Calculated properties

a-In-Zn-O (cation ratio In:Zn = 2:1), Zn atom (bonded to 4 O; 2.41 Å from the defect) at interstitial H (charge +1; as a hydroxyl; nearest metals Zn at 2.4 Å, In at 2.5 Å, In at 2.6 Å, In at 2.7 Å and Zn at 2.8 Å) by LAK on r2SCAN geometries (remark: such values missed their lab check; a learned potential made the glass) => C_Q (e²qQ/h) of ⁶⁷Zn 21.4 MHz
clean (111) surface of aluminum, C atom (bonded to H and 2 C; one of 2 alike) of intact adsorbed CoCp(CO)2, coverage 0.91 per nm² by PBEsol ΔSCF on r2SCAN+rVV10 geometries (remark: its lab check passed, but had no case like this; partly dissociated, with a bond stretched by over 18%) => C 1s BE (vs. EF, one-point calibration to experiment) 283.89 eV
a single Ta adatom at an A step (with a square microfacet) of Pd(111) by transition-state theory on r2SCAN+rVV10 with PBEsol's prefactor (remark: this method missed its lab check on barriers; the adatom is metastable, as it's lower once it enters or rearranges the surface; the program warned about an electronic state; the slab's magnetism may be an artefact; the prefactor is assumed, and may be tenfold off) => push-out rate per path for descending the step at 25 °C 3.6e+06 s⁻¹, push-out rate per path for descending the step at 100 °C 5.6e+07 s⁻¹, push-out rate per path for descending the step at 250 °C 1.3e+09 s⁻¹, push-out rate per path for descending the step at 400 °C 7.4e+09 s⁻¹
alpha-aluminium oxide, hafnium-vacancy pair (HfAl–VAl), charge +2, spin 2, about C1 symmetry, nucleus: O with 4 Al at 1.87 to 1.98 Å, 4.84 Å from the atom with the most spin by DD-PBE0 on HSE06 geometries (remark: the ground state is unsure) => ¹⁷O Fermi contact term -7.97 MHz, A_dip(¹⁷O) (A∥ = A_iso + 2A_dip) -5.38 MHz, ¹⁷O CQ 3.01 MHz, Voronoi spin population of the atom 0.120 electrons
supported In5 cluster on low-cristobalite SiO2(101) covered with OSiMe3 at 2.4 groups/nm² and OH at 2.4 groups/nm², lowest form found, unreacted with the surface by rev-vdW-DF2 (remark: the same calculation in r2SCAN+rVV10 missed its lab check; may include a change of the surface itself; an atom lies within the surface; rests on an intact structure that is metastable against reacting with the surface; a cluster changed between flat and heaped in this method; the flat form may be barely stable, or a saddle) => cohesive energy per atom of the adsorbed cluster, including its bonding to the surface, vs. free atoms (positive = bound) 1.46 eV, ΔE of fission into supported clusters of size 3 and 2 2.06 eV
gas-phase ion-pair formation e⁻ + MoO(NMe2) → MoO⁻ + NMe2⁺ (rearranged) + e⁻ by PBE0-D3(BJ)//ωB97X-D3(BJ) (remark: not checked against measurements; a ground state's spin is unsure) => thermochemical onset at 0 K 8.48 eV
tantalum(III) nitride (TaN) [#225], unsupported 1.1-nm-thick nanosheet with (100) faces, made, 5 atomic layers, 300 K, current along [001] by PBEsol on rescaled r2SCAN geometries (remark: not checked against measurements) => ballistic Landauer conductance per width 14.4 G₀/nm, ballistic conductance normalised to cross-sectional area 1.02 ×10¹⁵ S/m², ballistic conductance per area normalized to the bulk value 0.680, relative conductivity σ/σ_bulk (constant-τ approximation, same τ for both) 0.469
HfSiO4 [I41/amd], N on O's site next to Ti on Hf's site, charge 0, spin 1/2, about Cs symmetry, nucleus: O with 1 Si at 1.62 Å, 1 Hf at 2.09 Å and 1 Ti at 2.26 Å, 2.75 Å from the atom with the most spin, mean of 2 alike by HSE06 hybrid DFT => ¹⁷O Fermi contact term -3.99 MHz, A_dip(¹⁷O) (A∥ = A_iso + 2A_dip) -2.36 MHz, ¹⁷O CQ 3.19 MHz, electric field gradient asymmetry parameter 0.63, Voronoi spin population of the atom 0.011 electrons, integrated s spin density inside the atomic PAW sphere 0.001 electrons
aqueous-phase hydrolysis of the Si-O linkage by water in the SiF3-OSiH3 cluster representing SiO2, 2 further explicit waters, in pure water, associative path by DLPNO-CCSD(T)/CBS//B3LYP-D4 plus ωB97M-V/SMD solvation (remark: this method missed its lab check; the change with temperature is unreliable) => log10 of the Eyring rate constant per bond (s⁻¹) in pure water at 80 °C 5.0, log10 of the Eyring rate constant per bond (s⁻¹) in pure water at 160 °C 4.8
SiHMe3 adsorbed on bare rutile SnO2(110), coverage 0.78 per nm², intact by ωB97M-V//r2SCAN+rVV10 (remark: not checked against measurements; depends on the slab's thickness; at best metastable, as a reacted form is lower in r2SCAN+rVV10) => adsorption energy E_ads (negative = exothermic) -1.37 eV
hydroxylated monoclinic ZrO2 (-111) facet with 4.5 μ-OH groups per nm², C atom (in C5HF6O2; bonded to O and 2 C; one of 2 alike) of reacted hexafluoroacetylacetone (enol) (split into C5HF6O2 (on Zr) and H (on O)), coverage 0.75 per nm² by PBEsol ΔSCF on r2SCAN+rVV10 geometries (remark: not checked against measurements; other products may be lower; less sure, as electrons probably drifted into a level that the hole pulls down) => core-level C 1s binding-energy shift (relative to C bonded to O and 2 C in gaseous Hhfac, a mean over 2 such atoms) -1.77 eV
the gas-phase addition WOF4 + SiH3N(CH3)2 → W(N(CH3)2)(SiH3O)F4 by ωB97M-V//ωB97X-D3(BJ) (remark: not checked against measurements) => H(TS) − H(separated reactants) at 298 K on the singlet (S = 0) surface 14.5 kJ mol⁻¹
zincblende gallium monoarsenide [#216], titanium interstitial (Ti_i), charge +1, spin 3/2, about Td symmetry, nucleus: Ga with 4 As at 2.45 to 2.46 Å, 8.39 Å from the atom with the most spin, mean of 24 alike by DD-PBE0 on HSE06 geometries (remark: the isotropic part lacks core polarization) => A_iso(⁶⁹Ga) 2.41 MHz, dipolar hyperfine coupling T(⁶⁹Ga) (A∥ = A_iso + 2T) 0.12 MHz
zinc-blende GaP [F-43m], Te on P's site next to a vacancy of Ga, charge -2, atom: Te with 3 Ga at 2.61 Å, part of the defect by HSE06 ΔSCF on r2SCAN geometries (remark: such values missed their lab check, which had only other elements; one k-point can split like atoms by about 0.3 eV) => Te 3d binding energy minus that of tellurium substituting for phosphorus in charge state +1 -1.34 eV
(111) surface of iridium with 25% of its fcc hollows occupied by oxygen in a 2×2 superstructure, Ti atom (bonded to 4 I, and to O and 2 Ir of the surface) of intact adsorbed TiI4, coverage 0.98 per nm² by RPBE ΔSCF on r2SCAN+rVV10 geometries (remark: not checked against measurements; at best metastable, as a reacted form is lower; a bond of the surface opens; less sure for a transition metal in a compound) => core-level Ti 2p3/2 binding-energy shift (relative to Ti bonded to 4 I in gaseous titanium tetraiodide, after adding the adsorbate-free surface's work function) -2.60 eV
amorphous Ga-Zn oxide (Ga:Zn = 1:2), O atom (bonded to 2 Ga and 1 Zn; 3.70 Å from the defect) at interstitial H (charge -1; as a hydroxyl; nearest metals Ga at 2.5 Å, Zn at 2.6 Å, Zn at 2.7 Å, Zn at 2.8 Å and Ga at 2.8 Å) by HSE06 on r2SCAN geometries (remark: such values missed their lab check; a learned potential made the glass; metals trap two of the electrons, and in HSE06 such forms are almost never as stable as charge +1) => ¹⁷O quadrupole coupling C_Q (eQV_zz/h) 5.38 MHz
PtSi [Pnma], free-standing 1.17 nm diameter [100] nanowire, 40 atoms per repeat, as Pt20Si20 by r2SCAN meta-GGA (remark: this method missed its lab check on elements' work functions; partly reconstructed from the ideal cut) => Φ 4.73 eV
CO adsorbed on Si/Ti-terminated Ti5Si3(0001) by rev-vdW-DF2 (remark: this method missed its lab check on binding energies; the program warned about an electronic state) => harmonic Gibbs free energy of adsorption at 10 Pa and 200 °C -1.40 eV, harmonic Gibbs free energy of adsorption at 10 Pa and 300 °C -1.15 eV, harmonic Gibbs free energy of adsorption at 10 Pa and 400 °C -0.90 eV
amorphous In-Ga-Zn-O (In:Ga:Zn = 5:1:6), In atom (bonded to 5 O at 2.03 to 2.48 Å), defect-free, quenched sample 7 by HSE06 on r2SCAN geometries (remark: such values missed their lab check, which had only other elements; a learned potential made the glass) => ¹¹⁵In quadrupole coupling C_Q (eQV_zz/h) 320 MHz
a single Au adatom on bare InAs(110) by transition-state theory on PBEsol with r2SCAN+rVV10's prefactor (remark: the same calculation in r2SCAN+rVV10 missed its lab check on barriers; the search for paths was incomplete; the adatom is metastable, as it's lower once it enters or rearranges the surface; only a scale, as the barrier is under 3 kT) => k_hop per path along the easiest direction (T = 25 °C) 1.9e+11 s⁻¹, k_hop per path along the easiest direction (T = 100 °C) 2.7e+11 s⁻¹, k_hop per path along the easiest direction (T = 250 °C) 4.1e+11 s⁻¹, k_hop per path along the easiest direction (T = 400 °C) 5.2e+11 s⁻¹
Zn(C2H4)(C2H5) + OH abstraction channel of the gas-phase O + Zn(C2H5)2 reaction by transition-state theory with Eckart tunneling on PBE0-D3(BJ)//ωB97X-D3(BJ) (remark: in ωB97M-V at 300 °C it's limited by collisions, so only an upper bound; overstated, as the saddle lies below the reactants; the pair may be trapped as a complex) => common logarithm of the high-pressure limiting rate coefficient in cm³ molecule⁻¹ s⁻¹ at 100 °C -9.2, common logarithm of the high-pressure limiting rate coefficient in cm³ molecule⁻¹ s⁻¹ at 200 °C -9.2, common logarithm of the high-pressure limiting rate coefficient in cm³ molecule⁻¹ s⁻¹ at 300 °C -9.1, common logarithm of the high-pressure limiting rate coefficient in cm³ molecule⁻¹ s⁻¹ at 400 °C -9.1
elementary step MoF6(ads) + SiI3(ads) → MoF5(ads) + SiFI3(ads) on Mo/Si-terminated tetragonal MoSi2(110) by RPBE//rev-vdW-DF2 (remark: this method puts whole depositions too far uphill) => ΔrE for separately adsorbed species -1.45 eV
aqueous-phase Y–O bond scission by HF + H3O⁺ in the Y2O3 model cluster YCl2(H2O)-OY(OH)2(H2O), 3 further explicit waters, etchant at 1 mol/L, its parts already together, a path on which the metal first binds the new group by ωB97M-V/SMD//B3LYP-D4 (remark: this method missed its lab check; includes the metal's uptake of water; the metal may hold too few waters; forms with a further bridge, which can be much lower, were left out) => Gibbs free energy of TS2 (Y–O bond cleavage) relative to the separated reactants at 25 °C -197.1 kJ mol⁻¹, Gibbs energy ΔG of the post-reactive complex relative to the reactants at infinite separation (25 °C) -219.2 kJ mol⁻¹
SiHBr2* → SiBr2* + H* on the Sc/Si-terminated ScSi(010) surface (lattice constants c < a < b) by harmonic transition-state theory on optB88-vdW//rev-vdW-DF2 (remark: the same calculation in rev-vdW-DF2 missed its lab check on barriers; only an estimate, as no saddle converged) => log10(k_rev/s⁻¹) at 300 °C, per site at unit coverages 9.2